According to HSE06 + spin-orbit coupling, holes in Ba2InO3Cl [P4/nmm] has a S (600 K, doping 1e+18 cm⁻³) of 606 μV/K, a S (600 K, doping 1e+19 cm⁻³) of 408 μV/K, a S (600 K, doping 1e+20 cm⁻³) of 210 μV/K and a S (600 K, doping 1e+21 cm⁻³) of 48 μV/K.
At the r2SCAN + spin-orbit coupling level, holes in CaHfGe2O7 [C2] shows a S (600 K, doping 1e+18 cm⁻³) of 775 μV/K, a S (600 K, doping 1e+19 cm⁻³) of 577 μV/K, a S (600 K, doping 1e+20 cm⁻³) of 379 μV/K and a S (600 K, doping 1e+21 cm⁻³) of 189 μV/K.
According to r2SCAN + spin-orbit coupling, holes in PrAsS [Pnma] (remark: The undoped crystal's own electrons and holes change the coefficient by 10 μV/K or more up to 10¹⁸ per cm³ at 300 K, up to 10¹⁹ at 600 K and up to 10²⁰ at 900 K, and the second set's often at heavier doping and lower temperature too. Those values, of which some even have their sign reversed, hang on the gap, and on giving electrons and holes the same relaxation time. r2SCAN usually makes a gap too narrow. In the DFT code and without spin-orbit coupling, HSE06 gives these bands a gap of 0.05 eV) has a S (600 K, doping 1e+18 cm⁻³) of -44 μV/K, a S (600 K, doping 1e+19 cm⁻³) of 47 μV/K, a S (600 K, doping 1e+20 cm⁻³) of 69 μV/K and a S (600 K, doping 1e+21 cm⁻³) of 56 μV/K.
According to HSE06 + spin-orbit coupling, electrons in Ca3AsCl3 [Pm-3m] has a S (600 K, doping 1e+18 cm⁻³) of -619 μV/K, a S (600 K, doping 1e+19 cm⁻³) of -421 μV/K, a S (600 K, doping 1e+20 cm⁻³) of -230 μV/K and a S (600 K, doping 1e+21 cm⁻³) of -82 μV/K.
At the HSE06 + spin-orbit coupling level, holes in ordered Sr0.5Ca0.5S3 [C2] shows a S (600 K, doping 1e+18 cm⁻³) of 552 μV/K, a S (600 K, doping 1e+19 cm⁻³) of 355 μV/K, a S (600 K, doping 1e+20 cm⁻³) of 171 μV/K and a S (600 K, doping 1e+21 cm⁻³) of 52 μV/K.
According to r2SCAN + spin-orbit coupling, electrons in Li2ZnGeO4 [Pmn21] has a S (600 K, doping 1e+18 cm⁻³) of -466 μV/K, a S (600 K, doping 1e+19 cm⁻³) of -271 μV/K and a S (600 K, doping 1e+20 cm⁻³) of -105 μV/K.
According to r2SCAN + spin-orbit coupling, electrons in CuNb13O33 [C2/m] (remark: The undoped crystal's own electrons and holes change the coefficient by 10 μV/K or more up to 10¹⁸ per cm³ at 900 K, and the second set's often at heavier doping and lower temperature too. Those values hang on the gap, and on giving electrons and holes the same relaxation time. r2SCAN usually makes a gap too narrow. HSE06 gives these bands a gap of 1.96 eV) has a S (600 K, doping 1e+18 cm⁻³) of -573 μV/K, a S (600 K, doping 1e+19 cm⁻³) of -375 μV/K, a S (600 K, doping 1e+20 cm⁻³) of -177 μV/K and a S (600 K, doping 1e+21 cm⁻³) of -50 μV/K.
According to r2SCAN + spin-orbit coupling, electrons in HoIrSi3 [I4mm] (remark: The undoped crystal's own electrons and holes change the coefficient by 10 μV/K or more up to 10²¹ per cm³ at 300 K, up to 10²¹ at 600 K and up to 10²¹ at 900 K, and the second set's often at heavier doping and lower temperature too. Those values, of which some even have their sign reversed, hang on the overlap, and on giving electrons and holes the same relaxation time. In the DFT code and without spin-orbit coupling, HSE06 gives these bands no gap) has a S (600 K, doping 1e+18 cm⁻³) of 3 μV/K, a S (600 K, doping 1e+19 cm⁻³) of 3 μV/K, a S (600 K, doping 1e+20 cm⁻³) of 3 μV/K and a S (600 K, doping 1e+21 cm⁻³) of 2 μV/K.
At the HSE06 + spin-orbit coupling level, electrons in BaCu2F8 [C2] (remark: The electrons are so heavy that they may hop rather than move in bands, which the calculation assumes) shows a S (600 K, doping 1e+18 cm⁻³) of -840 μV/K, a S (600 K, doping 1e+19 cm⁻³) of -642 μV/K, a S (600 K, doping 1e+20 cm⁻³) of -443 μV/K and a S (600 K, doping 1e+21 cm⁻³) of -242 μV/K.
At the r2SCAN + spin-orbit coupling level, holes in BaAu2SnSeS3 [P1] (remark: The undoped crystal's own electrons and holes change the coefficient by 10 μV/K or more up to 10¹⁸ per cm³ at 900 K, and the second set's often at heavier doping and lower temperature too. Those values hang on the gap, and on giving electrons and holes the same relaxation time. r2SCAN usually makes a gap too narrow. HSE06 gives these bands a gap of 1.42 eV) shows a S (600 K, doping 1e+18 cm⁻³) of 536 μV/K, a S (600 K, doping 1e+19 cm⁻³) of 339 μV/K, a S (600 K, doping 1e+20 cm⁻³) of 155 μV/K and a S (600 K, doping 1e+21 cm⁻³) of 38 μV/K.
At the HSE06 + spin-orbit coupling level, electrons in In4SeS3 [Pmn21] shows a S (600 K, doping 1e+18 cm⁻³) of -495 μV/K, a S (600 K, doping 1e+19 cm⁻³) of -300 μV/K and a S (600 K, doping 1e+20 cm⁻³) of -126 μV/K.
At the HSE06 + spin-orbit coupling level, electrons in Be2Si2AsP3 [C2] shows a S (600 K, doping 1e+18 cm⁻³) of -518 μV/K, a S (600 K, doping 1e+19 cm⁻³) of -326 μV/K, a S (600 K, doping 1e+20 cm⁻³) of -166 μV/K and a S (600 K, doping 1e+21 cm⁻³) of -68 μV/K.
According to HSE06 + spin-orbit coupling, electrons in Ag5AsSe4 [P1] has a S (600 K, doping 1e+18 cm⁻³) of -563 μV/K, a S (600 K, doping 1e+19 cm⁻³) of -368 μV/K, a S (600 K, doping 1e+20 cm⁻³) of -195 μV/K and a S (600 K, doping 1e+21 cm⁻³) of -88 μV/K.
At the r2SCAN + spin-orbit coupling level, electrons in Ba3SrNb2O9 [P63/mmc] shows a S (600 K, doping 1e+18 cm⁻³) of -752 μV/K, a S (600 K, doping 1e+19 cm⁻³) of -554 μV/K, a S (600 K, doping 1e+20 cm⁻³) of -356 μV/K and a S (600 K, doping 1e+21 cm⁻³) of -165 μV/K.
According to HSE06 + spin-orbit coupling, holes in LaY2ScSe6 [R3] has a S (600 K, doping 1e+18 cm⁻³) of 599 μV/K, a S (600 K, doping 1e+19 cm⁻³) of 404 μV/K, a S (600 K, doping 1e+20 cm⁻³) of 228 μV/K and a S (600 K, doping 1e+21 cm⁻³) of 101 μV/K.
According to r2SCAN + spin-orbit coupling, electrons in stannite Cu2CdSnS4 (remark: The undoped crystal's own electrons and holes change the coefficient by 10 μV/K or more up to 10¹⁸ per cm³ at 600 K and up to 10¹⁹ at 900 K, and the second set's often at heavier doping and lower temperature too. Those values hang on the gap, and on giving electrons and holes the same relaxation time. r2SCAN usually makes a gap too narrow. HSE06 gives these bands a gap of 1.07 eV) has a S (600 K, doping 1e+18 cm⁻³) of -186 μV/K, a S (600 K, doping 1e+19 cm⁻³) of -133 μV/K and a S (600 K, doping 1e+20 cm⁻³) of -55 μV/K.